First-principles data

Crystal & Case & Theory & Remark & Result \\
\hline
adsorbate-free monoclinic HfO2(-111) & recoil ejection of O from the surface, kick 25° from the outward normal at a random open azimuth to the O atom, which has 2 O-Hf bonds to the surface and is outermost, 1.31 nm² cell at 0 K & HSE06 on r²SCAN geometries & not checked against measurements & frozen-geometry removal energy E_rem of neutral O 9.53 eV \\
4H-SiC(000-1), with one H on each top C atom & surface Si atom (bonded to 4 C; 0.6 Å below the surface's top heavy atom; one of 12 alike) & r²SCAN ΔSCF on r²SCAN+rVV10 geometries & - & E_B(Si 2p3/2) (E_vac = 0, calibrated to one experimental line) 103.62 eV; Si 2p3/2 binding energy shift relative to the substrate peak 0.19 eV; Si 2p3/2 BE shift from the substrate line (initial-state part only) -0.07 eV; relaxation contribution to the Si 2p3/2 chemical shift with respect to the substrate peak 0.26 eV \\